First-principles data

Task: estimate the G0W0@ωB97X-D3(BJ)//ωB97X-D3(BJ) result for gaseous HNEtMe (name: ethylmethylamine).
Answer: EB of occupied level 7 (numbered from the HOMO, degenerate levels grouped) 15.5 eV, EB of occupied level 8 (numbered from the HOMO, degenerate levels grouped) 15.6 eV and EB of occupied level 9 (numbered from the HOMO, degenerate levels grouped) 16.6 eV

Q: What does G0W0@ωB97X-D3(BJ)//ωB97X-D3(BJ) give for gaseous GeMeEt (name: ethyl(methyl)germanium)?
A: The EB of occupied level 7 (numbered from the HOMO, degenerate levels grouped) is 15.8 eV.

Q: What does G0W0@ωB97X-D3(BJ)//ωB97X-D3(BJ) give for gaseous P(CF3)2 (name: bis(trifluoromethyl)phosphorus) (remark: not checked against measurements)?
A: The EB of occupied level 7 (numbered from the HOMO, degenerate levels grouped) is 16.5 eV, the EB of occupied level 8 (numbered from the HOMO, degenerate levels grouped) is 17.1 eV, the EB of occupied level 9 (numbered from the HOMO, degenerate levels grouped) is 17.3 eV, the EB of occupied level 10 (numbered from the HOMO, degenerate levels grouped) is 17.6 eV, the EB of occupied level 11 (numbered from the HOMO, degenerate levels grouped) is 20.0 eV and the EB of occupied level 12 (numbered from the HOMO, degenerate levels grouped) is 20.7 eV.

Q: What does G0W0@ωB97X-D3(BJ)//ωB97X-D3(BJ) give for gaseous ZrCl(NH2)2 (name: diamidochlorozirconium) (remark: not checked against measurements)?
A: The EB of occupied level 7 (numbered from the HOMO, degenerate levels grouped) is 13.5 eV, the EB of occupied level 8 (numbered from the HOMO, degenerate levels grouped) is 16.4 eV, the EB of occupied level 9 (numbered from the HOMO, degenerate levels grouped) is 23.8 eV, the EB of occupied level 10 (numbered from the HOMO, degenerate levels grouped) is 25.9 eV, the EB of occupied level 11 (numbered from the HOMO, degenerate levels grouped) is 36.5 eV and the EB of occupied level 12 (numbered from the HOMO, degenerate levels grouped) is 37.0 eV.

Q: What does G0W0@ωB97X-D3(BJ)//ωB97X-D3(BJ) give for gaseous Ti(CF3)4 (name: tetrakis(trifluoromethyl)titanium) (remark: not checked against measurements)?
A: The EB of occupied level 7 (numbered from the HOMO, degenerate levels grouped) is 20.1 eV, the EB of occupied level 8 (numbered from the HOMO, degenerate levels grouped) is 20.5 eV, the EB of occupied level 9 (numbered from the HOMO, degenerate levels grouped) is 23.7 eV and the EB of occupied level 10 (numbered from the HOMO, degenerate levels grouped) is 38.5 eV.

Task: estimate the G0W0@ωB97X-D3(BJ)//ωB97X-D3(BJ) result for gaseous SiF3 (name: silicon trifluoride) (remark: not checked against measurements).
Answer: EB of occupied level 7 (numbered from the HOMO, degenerate levels grouped) 18.6 eV, EB of occupied level 8 (numbered from the HOMO, degenerate levels grouped) 20.5 eV, EB of occupied level 9 (numbered from the HOMO, degenerate levels grouped) 38.1 eV and EB of occupied level 10 (numbered from the HOMO, degenerate levels grouped) 38.9 eV

Q: What does G0W0@ωB97X-D3(BJ)//ωB97X-D3(BJ) give for gaseous Rh(NMe2)3 (name: tris(dimethylamido)rhodium) (remark: not checked against measurements)?
A: The EB of occupied level 7 (numbered from the HOMO, degenerate levels grouped) is 12.9 eV, the EB of occupied level 8 (numbered from the HOMO, degenerate levels grouped) is 13.5 eV, the EB of occupied level 9 (numbered from the HOMO, degenerate levels grouped) is 14.8 eV, the EB of occupied level 10 (numbered from the HOMO, degenerate levels grouped) is 15.1 eV, the EB of occupied level 11 (numbered from the HOMO, degenerate levels grouped) is 15.4 eV and the EB of occupied level 12 (numbered from the HOMO, degenerate levels grouped) is 15.7 eV.

Q: What does G0W0@ωB97X-D3(BJ)//ωB97X-D3(BJ) give for gaseous CF3C≡CH (name: 3,3,3-trifluoropropyne) (remark: not checked against measurements)?
A: The EB of occupied level 7 (numbered from the HOMO, degenerate levels grouped) is 20.7 eV, the EB of occupied level 8 (numbered from the HOMO, degenerate levels grouped) is 21.4 eV, the EB of occupied level 9 (numbered from the HOMO, degenerate levels grouped) is 24.2 eV, the EB of occupied level 10 (numbered from the HOMO, degenerate levels grouped) is 26.1 eV, the EB of occupied level 11 (numbered from the HOMO, degenerate levels grouped) is 38.6 eV and the EB of occupied level 12 (numbered from the HOMO, degenerate levels grouped) is 41.2 eV.

Q: What does G0W0@ωB97X-D3(BJ)//ωB97X-D3(BJ) give for gaseous ScEtCl2 (name: dichloro(ethyl)scandium) (remark: not checked against measurements)?
A: The EB of occupied level 7 (numbered from the HOMO, degenerate levels grouped) is 14.1 eV, the EB of occupied level 8 (numbered from the HOMO, degenerate levels grouped) is 15.8 eV, the EB of occupied level 9 (numbered from the HOMO, degenerate levels grouped) is 16.3 eV, the EB of occupied level 10 (numbered from the HOMO, degenerate levels grouped) is 20.7 eV, the EB of occupied level 11 (numbered from the HOMO, degenerate levels grouped) is 23.8 eV and the EB of occupied level 12 (numbered from the HOMO, degenerate levels grouped) is 24.4 eV.

Task: estimate the G0W0@ωB97X-D3(BJ)//ωB97X-D3(BJ) result for gaseous MoCl(NCMe) (name: (acetonitrile)chloromolybdenum) (remark: not checked against measurements; a ground state's spin is unsure).
Answer: EB of occupied level 7 (numbered from the HOMO, degenerate levels grouped) 10.8 eV, EB of occupied level 8 (numbered from the HOMO, degenerate levels grouped) 13.9 eV, EB of occupied level 9 (numbered from the HOMO, degenerate levels grouped) 16.2 eV, EB of occupied level 10 (numbered from the HOMO, degenerate levels grouped) 17.1 eV, EB of occupied level 11 (numbered from the HOMO, degenerate levels grouped) 18.6 eV and EB of occupied level 12 (numbered from the HOMO, degenerate levels grouped) 22.3 eV

Task: estimate the G0W0@ωB97X-D3(BJ)//ωB97X-D3(BJ) result for gaseous SiH(NiPr2) (name: (diisopropylamido)hydridosilicon).
Answer: EB of occupied level 7 (numbered from the HOMO, degenerate levels grouped) 13.2 eV, EB of occupied level 8 (numbered from the HOMO, degenerate levels grouped) 13.8 eV, EB of occupied level 9 (numbered from the HOMO, degenerate levels grouped) 14.4 eV, EB of occupied level 10 (numbered from the HOMO, degenerate levels grouped) 14.5 eV, EB of occupied level 11 (numbered from the HOMO, degenerate levels grouped) 15.0 eV and EB of occupied level 12 (numbered from the HOMO, degenerate levels grouped) 15.3 eV

Q: What does G0W0@ωB97X-D3(BJ)//ωB97X-D3(BJ) give for gaseous BMe2(NiPr2) (name: (diisopropylamino)dimethylborane)?
A: The EB of occupied level 7 (numbered from the HOMO, degenerate levels grouped) is 12.8 eV, the EB of occupied level 8 (numbered from the HOMO, degenerate levels grouped) is 13.1 eV, the EB of occupied level 9 (numbered from the HOMO, degenerate levels grouped) is 13.2 eV, the EB of occupied level 10 (numbered from the HOMO, degenerate levels grouped) is 13.6 eV, the EB of occupied level 11 (numbered from the HOMO, degenerate levels grouped) is 14.0 eV and the EB of occupied level 12 (numbered from the HOMO, degenerate levels grouped) is 14.2 eV.

Q: What does G0W0@ωB97X-D3(BJ)//ωB97X-D3(BJ) give for gaseous Pd(acac)2 (name: bis(acetylacetonato)palladium) (remark: not checked against measurements)?
A: The EB of occupied level 7 (numbered from the HOMO, degenerate levels grouped) is 9.9 eV, the EB of occupied level 8 (numbered from the HOMO, degenerate levels grouped) is 10.6 eV, the EB of occupied level 9 (numbered from the HOMO, degenerate levels grouped) is 11.0 eV, the EB of occupied level 10 (numbered from the HOMO, degenerate levels grouped) is 12.1 eV, the EB of occupied level 11 (numbered from the HOMO, degenerate levels grouped) is 12.3 eV and the EB of occupied level 12 (numbered from the HOMO, degenerate levels grouped) is 12.9 eV.

Task: estimate the G0W0@ωB97X-D3(BJ)//ωB97X-D3(BJ) result for gaseous MoF2Cl3 (name: trichlorodifluoromolybdenum) (remark: not checked against measurements).
Answer: EB of occupied level 7 (numbered from the HOMO, degenerate levels grouped) 12.4 eV, EB of occupied level 8 (numbered from the HOMO, degenerate levels grouped) 13.3 eV, EB of occupied level 9 (numbered from the HOMO, degenerate levels grouped) 13.9 eV, EB of occupied level 10 (numbered from the HOMO, degenerate levels grouped) 14.5 eV, EB of occupied level 11 (numbered from the HOMO, degenerate levels grouped) 14.7 eV and EB of occupied level 12 (numbered from the HOMO, degenerate levels grouped) 16.2 eV

Q: What does G0W0@ωB97X-D3(BJ)//ωB97X-D3(BJ) give for gaseous ScEt3 (name: triethylscandium) (remark: not checked against measurements)?
A: The EB of occupied level 7 (numbered from the HOMO, degenerate levels grouped) is 15.1 eV, the EB of occupied level 8 (numbered from the HOMO, degenerate levels grouped) is 15.4 eV, the EB of occupied level 9 (numbered from the HOMO, degenerate levels grouped) is 19.5 eV, the EB of occupied level 10 (numbered from the HOMO, degenerate levels grouped) is 23.8 eV and the EB of occupied level 11 (numbered from the HOMO, degenerate levels grouped) is 37.3 eV.

Task: estimate the G0W0@ωB97X-D3(BJ)//ωB97X-D3(BJ) result for gaseous CuCp(PH3) (name: (cyclopentadienyl)(phosphine)copper) (remark: not checked against measurements).
Answer: EB of occupied level 7 (numbered from the HOMO, degenerate levels grouped) 13.1 eV, EB of occupied level 8 (numbered from the HOMO, degenerate levels grouped) 13.3 eV, EB of occupied level 9 (numbered from the HOMO, degenerate levels grouped) 14.7 eV, EB of occupied level 10 (numbered from the HOMO, degenerate levels grouped) 16.8 eV, EB of occupied level 11 (numbered from the HOMO, degenerate levels grouped) 17.3 eV and EB of occupied level 12 (numbered from the HOMO, degenerate levels grouped) 21.7 eV